compound, case, method, remark, result
a-InGaZnO4 obtained at a quenching rate of 3 K ps⁻¹, "In atom (bonded to 6 O at 2.13 to 2.42 Å), sample 7, generated by quenching, no defect introduced", HSE06 on r²SCAN geometries, "such values missed their lab check, which had only other elements; a learned potential made the glass", quadrupole coupling C_Q of ¹¹⁵In 202 MHz
amorphous In-Ga-Zn oxide (In:Ga:Zn = 2:1:1), "In atom (bonded to 6 O; 3.80 Å from the defect) at interstitial H (charge +1; as a hydroxyl; nearest metals Zn at 2.5 Å, In at 2.7 Å, In at 2.8 Å, In at 3.2 Å and In at 3.2 Å)", HSE06 on r²SCAN geometries, "such values missed their lab check, which had only other elements; a learned potential made the glass", quadrupole coupling C_Q of ¹¹⁵In -253 MHz
amorphous phase of In-Ga-Zn-O with 2:2:1 cation stoichiometry, "In atom (bonded to 6 O; 2.70 Å from the defect) at interstitial H (charge -1; as a hydroxyl; nearest metals Ga at 2.7 Å, In at 2.7 Å, In at 2.8 Å, In at 2.9 Å and In at 3.1 Å)", LAK on r²SCAN geometries, "such values missed their lab check, which had only other elements; a learned potential made the glass; metals trap two of the electrons, and in HSE06 such forms are almost never as stable as charge +1", quadrupole coupling C_Q of ¹¹⁵In 290 MHz
amorphous phase of In-Ga-Zn-O with 2:1:2 cation stoichiometry, "In atom (bonded to 5 O; 3.54 Å from the defect) at an O vacancy (charge 0; the missing O was bonded to 2 In, 1 Ga and 1 Zn; nearest metals Zn at 1.5 Å, In at 1.9 Å, Ga at 2.5 Å, In at 2.6 Å and Zn at 3.1 Å)", HSE06 on r²SCAN geometries, "such values missed their lab check, which had only other elements; a learned potential made the glass", quadrupole coupling C_Q of ¹¹⁵In 272 MHz
amorphous phase of In-Ga-Zn-O with 5:1:3 cation stoichiometry, "In atom (bonded to 6 O at 2.12 to 2.44 Å), sample 3, generated by quenching, no defect introduced", DFT-r2SCAN, "such values missed their lab check, which had only other elements; a learned potential made the glass", quadrupole coupling C_Q of ¹¹⁵In 198 MHz; field-gradient asymmetry η 0.83
amorphous phase of In-Ga-Zn-O with 3:2:1 cation stoichiometry, "In atom (bonded to 4 O; to 5 O without the defect; 2.64 Å from the defect) at an O vacancy (charge +2; the missing O was bonded to 2 In and 1 Zn; nearest metals In at 2.3 Å, In at 2.6 Å, Zn at 2.8 Å, Ga at 2.9 Å and Ga at 3.4 Å)", LAK on r²SCAN geometries, "such values missed their lab check, which had only other elements; a learned potential made the glass", quadrupole coupling C_Q of ¹¹⁵In 198 MHz
In2O3 in the amorphous state, "In atom (bonded to 6 O; 3.90 Å from the defect) at interstitial H (charge -1; as H on metal; nearest metals In at 1.9 Å, In at 1.9 Å, In at 2.6 Å, In at 2.6 Å and In at 3.8 Å)", DFT-r2SCAN, "such values missed their lab check, which had only other elements; a learned potential made the glass; usually not the lowest form at this charge", quadrupole coupling C_Q of ¹¹⁵In 193 MHz; field-gradient asymmetry η 0.80
"indium zinc oxide (amorphous, 5 In per 1 Zn)", "In atom (bonded to 5 O at 2.09 to 2.19 Å), sample 2, generated by quenching, no defect introduced", DFT-r2SCAN, "such values missed their lab check, which had only other elements; a learned potential made the glass", quadrupole coupling C_Q of ¹¹⁵In 239 MHz; field-gradient asymmetry η 0.68
amorphous In-Ga-Zn oxide (In:Ga:Zn = 1:1:2), "In atom (bonded to 6 O; 2.75 Å from the defect) at interstitial H (charge -1; as a hydroxyl; nearest metals Zn at 2.4 Å, Zn at 2.5 Å, In at 2.7 Å, Zn at 2.8 Å and Zn at 3.3 Å)", DFT-r2SCAN, "such values missed their lab check, which had only other elements; a learned potential made the glass; metals trap two of the electrons, and in HSE06 such forms are almost never as stable as charge +1; includes a lasting rearrangement of the glass", quadrupole coupling C_Q of ¹¹⁵In -193 MHz; field-gradient asymmetry η 0.49